First-principles data

crystal  symmetry  case  method  remark  result
argutite (GeO2)  -  platinum atom occupying a germanium lattice site (PtGe)  HSE06  -  zero phonon line (electron capture at charge +1) 3.28 eV; relaxation energy (electron capture at charge +1) 0.72 eV; mean phonon energy (electron capture at charge +1) 92 meV; lower bound on the Huang Rhys factor (electron capture at charge +1) 7.9; classical barrier to nonradiative capture (electron capture at charge +1) 2.27 eV; emission peak if radiative (electron capture at charge +1) 2.56 eV
MgZnO2  Pmc21, no. 26  interstitial ruthenium (Ru_i), an ordered alloy  HSE06  a lower state may be missing; this method missed its lab check on levels  zero phonon line (electron capture at charge +3) 2.76 eV; relaxation energy (electron capture at charge +3) 1.04 eV; emission peak if radiative (electron capture at charge +3) 1.72 eV; emission width at 300 K (electron capture at charge +3) 0.63 eV
MgZn3Se4  P-43m, no. 215  interstitial ruthenium (Ru_i), an ordered alloy  HSE06  a lower state may be missing; this method missed its lab check on levels  zero phonon line (electron capture at charge +2) 1.58 eV; relaxation energy (electron capture at charge +2) 0.53 eV; mean phonon energy (electron capture at charge +2) 20 meV; lower bound on the Huang Rhys factor (electron capture at charge +2) 26.5; classical barrier to nonradiative capture (electron capture at charge +2) 0.53 eV; emission peak if radiative (electron capture at charge +2) 1.05 eV
alpha-NbO2  I41/a  interstitial Na  DD-RSH-CAM  a lower state may be missing; this method missed its lab check on levels  zero phonon line (hole capture at charge 0) 1.19 eV; relaxation energy (hole capture at charge 0) 0.34 eV; mean phonon energy (hole capture at charge 0) 76 meV; lower bound on the Huang Rhys factor (hole capture at charge 0) 4.5; classical barrier to nonradiative capture (hole capture at charge 0) 0.54 eV; emission peak if radiative (hole capture at charge 0) 0.85 eV
cubic ZnS  -  gold atom occupying a zinc lattice site (AuZn)  r2SCAN with HSE06 band edges + a polaron self-interaction correction  this method missed its lab check on levels  zero phonon line (electron capture at charge 0) 2.08 eV; relaxation energy (electron capture at charge 0) 0.28 eV; mean phonon energy (electron capture at charge 0) 29 meV; lower bound on the Huang Rhys factor (electron capture at charge 0) 9.7; classical barrier to nonradiative capture (electron capture at charge 0) 2.87 eV; emission width at 300 K (electron capture at charge 0) 0.30 eV
Zn4SeS3  P-43m, no. 215  silver atom occupying a zinc lattice site (AgZn), an ordered alloy  r2SCAN with HSE06 band edges + a polaron self-interaction correction  this method missed its lab check on levels  zero phonon line (electron capture at charge 0) 2.11 eV; relaxation energy (electron capture at charge 0) 0.23 eV; mean phonon energy (electron capture at charge 0) 29 meV; lower bound on the Huang Rhys factor (electron capture at charge 0) 7.9; classical barrier to nonradiative capture (electron capture at charge 0) 3.89 eV; emission width at 300 K (electron capture at charge 0) 0.27 eV
zinc-blende BP  -  platinum atom occupying a boron lattice site (PtB)  DD-RSH-CAM  -  zero phonon line (electron capture at charge +1) 1.12 eV; relaxation energy (electron capture at charge +1) 0.11 eV; mean phonon energy (electron capture at charge +1) 60 meV; lower bound on the Huang Rhys factor (electron capture at charge +1) 1.9; classical barrier to nonradiative capture (electron capture at charge +1) 2.22 eV; emission peak if radiative (electron capture at charge +1) 1.01 eV
2H-MoTe2  -  magnesium atom occupying a molybdenum lattice site (MgMo)  r2SCAN+rVV10 with HSE06 band edges  -  zero phonon line (electron capture at charge 0) 0.82 eV; relaxation energy (electron capture at charge 0) 0.09 eV; mean phonon energy (electron capture at charge 0) 16 meV; lower bound on the Huang Rhys factor (electron capture at charge 0) 5.6; classical barrier to nonradiative capture (electron capture at charge 0) 1.51 eV; emission width at 300 K (electron capture at charge 0) 0.16 eV
Al4Sb3As  P-43m, no. 215  phosphorus atom occupying an aluminum lattice site (PAl), an ordered alloy  r2SCAN+rVV10 with HSE06 band edges  -  zero phonon line (electron capture at charge +1) 0.73 eV; relaxation energy (electron capture at charge +1) 0.17 eV; mean phonon energy (electron capture at charge +1) 23 meV; lower bound on the Huang Rhys factor (electron capture at charge +1) 7.1; classical barrier to nonradiative capture (electron capture at charge +1) 0.48 eV; emission width at 300 K (electron capture at charge +1) 0.22 eV
orthorhombic PbZrO3  -  iron atom occupying a lead lattice site (FePb), on the 4g site with 4 O neighbours at a mean 2.50 Å  r2SCAN with HSE06 band edges  this method missed its lab check on levels  zero phonon line (electron capture at charge +1) 1.94 eV; relaxation energy (electron capture at charge +1) 1.28 eV; mean phonon energy (electron capture at charge +1) 65 meV; lower bound on the Huang Rhys factor (electron capture at charge +1) 19.7; classical barrier to nonradiative capture (electron capture at charge +1) 0.08 eV
ordered inverse spinel Zn2SnO4  P4122, no. 91  platinum atom occupying a tin lattice site (PtSn)  HSE06  the carriers may be the host's own; a charge may not be stable  zero phonon line (electron capture at charge +1) 2.68 eV; relaxation energy (electron capture at charge +1) 0.67 eV; mean phonon energy (electron capture at charge +1) 68 meV; lower bound on the Huang Rhys factor (electron capture at charge +1) 9.7; classical barrier to nonradiative capture (electron capture at charge +1) 1.52 eV; emission peak if radiative (electron capture at charge +1) 2.01 eV
ScAl7N8  Cm, no. 8  iridium atom occupying a scandium lattice site (IrSc), an ordered alloy  DD-RSH-CAM  -  zero phonon line (hole capture at charge 0) 3.00 eV; relaxation energy (hole capture at charge 0) 0.70 eV; mean phonon energy (hole capture at charge 0) 81 meV; lower bound on the Huang Rhys factor (hole capture at charge 0) 8.6; classical barrier to nonradiative capture (hole capture at charge 0) 1.90 eV; emission peak if radiative (hole capture at charge 0) 2.31 eV